First-principles data

With DFT-LDA, we obtain for the (100) surface of Pb2SnTiO6 (I4/m) (11.4 Å film) an electron affinity (EA) of 4.33 eV.